At the r²SCAN+rVV10 level, orthorhombic BiSc4Te3 in Cmmm, orthorhombic shows an imaginary part of the interband dielectric function at 0.5 eV of 11, an imaginary part of the interband dielectric function at 0.75 eV of 5.1, an imaginary part of the interband dielectric function at 1 eV of 4.1, an imaginary part of the interband dielectric function at 1.25 eV of 5.0, an imaginary part of the interband dielectric function at 1.5 eV of 5.6 and an imaginary part of the interband dielectric function at 2 eV of 6.4.